{"formula": "LuO2P2YZn2", "sg": "P2/m, no. 10", "xc": "MACE-MPA-0+D3(BJ) (machine-learned potential)", "formation energy from the elements [eV atom⁻¹]": -1.98}
{"formula": "C3P2Ti5", "sg": "R-3m, no. 166", "case": "neutral titanium vacancy (VTi) (site 3 of 3), 40 atoms/cell", "xc": "r²SCAN", "DOS within ~0.4 eV of E_F [states/eV per atom]": 0.394}
{"formula": "COZr4", "sg": "P2/m, no. 10", "case": "neutral carbon self-interstitial (C_i), 24-atom simulation cell, with respect to the elemental phases", "xc": "r²SCAN-L", "remark": "doubtful: it includes the strain energy of another functional's geometry", "formation energy E_f [eV]": -2.00}
{"formula": "Ta4VC5", "sg": "I4/mmm", "case": "O substituting for C (next to 6 Ta), 1 in 25", "xc": "r²SCAN", "cell length a [Å]": 3.129, "cell length c [Å]": 22.12, "relative change in mean atomic volume [%]": 0.575}
{"formula": "Cr5MnSi2", "sg": "P-4m2, no. 115", "xc": "r²SCAN", "cell length a [Å]": 4.462, "cell length c [Å]": 4.471}
{"formula": "Au7Pd2", "sg": "P-31m, no. 162", "case": "silver at the gold position (AgAu) (next to 6 Au and 6 Pd), sublattice concentration 1/21", "xc": "r²SCAN", "substitutional energy [eV]": -0.05}
{"formula": "AsRhTi", "sg": "F-43m, no. 216", "xc": "HSE", "longitudinal acoustic velocity (polycrystalline average) [km s⁻¹]": 5.946, "v_t (polycrystal) [km s⁻¹]": 2.945, "elastic-constant Debye temperature T_D [K]": 386.9}
{"formula": "Sc4Au3Sn", "sg": "C2/m", "xc": "r²SCAN", "DOS within ~0.4 eV of E_F [states/eV per atom]": 0.665}
{"formula": "Hf3Ru4Al", "sg": "R-3m", "case": "neutral Al-on-Hf antisite (14-fold site), 32-atom cell", "xc": "GGA-PBEsol", "DOS within ~0.4 eV of E_F [states/eV per atom]": 0.473}
{"formula": "AsFe2PSr", "sg": "I4mm, no. 107", "case": "tin at the arsenic position (SnAs), sublattice concentration 1/5", "xc": "PET-OMat-S (machine-learned potential)", "substitutional energy [eV]": 1.58}
{"formula": "AsB2P(110)", "sg": "I-42d, no. 122", "case": "film thickness 9.8 Å", "xc": "HSE", "ionization energy [eV]": 5.89}
{"formula": "GaIn5Sb6(100)", "sg": "C2, no. 5", "case": "film thickness 6.8 Å", "xc": "HSE", "electron affinity χ [eV]": 4.15}
{"formula": "NbTi(110)", "sg": "I4/mmm, no. 139", "case": "film thickness 11.4 Å", "xc": "r²SCAN+SOC", "E_surf [J/m²]": 2.03}
{"formula": "Al3MoNb12", "sg": "Pmmm, no. 47", "case": "mercury at the aluminum position (HgAl) (site 1 of 2), sublattice concentration 1/6", "xc": "HSE", "DOS within ~0.4 eV of E_F [states/eV per atom]": 0.736}
{"formula": "NW", "sg": "Pm-3m, no. 221", "case": "oxygen at the nitrogen position (ON), sublattice concentration 1/12", "xc": "GGA-PBEsol", "substitutional energy [eV]": -2.01}
{"formula": "Hf3O8Ti", "sg": "P-43m, no. 215", "case": "nitrogen at the oxygen position (NO) (3-fold site), sublattice concentration 1/16", "xc": "TM", "theoretical HOMO-LUMO energy gap ΔE_HL [eV]": 1.284}